intermetallic Y3PdAg2 (space group P4/mmm) by DFT (r2SCAN) => bulk modulus B 79 GPa
Ac2OH4 (space group R-3m) by DFT (r2SCAN) => bulk modulus B 81 GPa
Mn4SiC2As (space group P-6m2) by PET-OMat-S (machine-learned potential) (remark: not the ground state) => bulk modulus B 148 GPa
intermetallic Nb3Ag (space group Pm-3n) by HSEsol => bulk modulus B 188 GPa
Mg2GeS4 (space group P-3m1), in the Mg2SiS4 lattice by MACE-MPA-0 (machine-learned potential) => bulk modulus B 63 GPa
Sn2BO3Br (space group P321) by DFT (PBEsol) => bulk modulus B 37 GPa
Zr2TiS6 (zirconium titanium sulfide) (space group P-31m) by rev-vdW-DF2 => bulk modulus B 39 GPa
intermetallic MoPd7 (space group P-6m2) by SevenNet-l3i5 (machine-learned potential) => bulk modulus B 175 GPa
SrNi2Si2 (strontium nickel silicide) (space group I4/mmm) by SevenNet-0 (machine-learned potential) => bulk modulus B 78 GPa
Zn4O3S (space group I-42m) by DFT (PBEsol) => bulk modulus B 123 GPa
intermetallic Nb2Pt3 (space group Immm) by PET-MAD-S 1.6 (machine-learned potential) => bulk modulus B 208 GPa
Ti3TaAl2N2 (titanium tantalum aluminum nitride) (space group P-6m2) by PET-OMat-S (machine-learned potential) => bulk modulus B 157 GPa
PbPr2Sc2O7 (lead praseodymium scandium oxide) (space group I4/mmm) by MACE-MPA-0 (machine-learned potential) => bulk modulus B 145 GPa
Sc2In2P3F3 (space group C2) by PET-MAD-S 1.6 (machine-learned potential) => bulk modulus B 52 GPa
intermetallic CeAg2In (space group P42/mmc) by PET-OMat-S (machine-learned potential) => bulk modulus B 55 GPa
SrCaNi2O4 (strontium calcium nickel oxide) (space group I4/mmm) by PET-OMat-S (machine-learned potential) => bulk modulus B 99 GPa
intermetallic VMnIrCo (space group Pmmm) by DFT (LDA) => bulk modulus B 296 GPa
ZrTe2 (zirconium ditelluride) (space group P63mc) by rVV10 => bulk modulus B 28 GPa
LiS (lithium disulfide) (space group P63/mmc) by MACE-MPA-0 (machine-learned potential) => bulk modulus B 34 GPa
In3PAs2 (space group Pm), Pm order with 44% unlike pairs by GFN1-xTB (tight binding) => bulk modulus B 58 GPa
RbTlHg2Sb2 (rubidium thallium mercury antimonide) (space group P-3m1) by DFT (r2SCAN) => bulk modulus B 26 GPa
intermetallic Ti2WCu6 (space group P6/mmm) by EAM (force field) => bulk modulus B 125 GPa
intermetallic Hf3Pt2PdAl3 (space group P-62m) by SevenNet-l3i5 (machine-learned potential) => bulk modulus B 155 GPa
intermetallic LaNi4Ag (space group F-43m) by hybrid DFT (HSE06) => bulk modulus B 126 GPa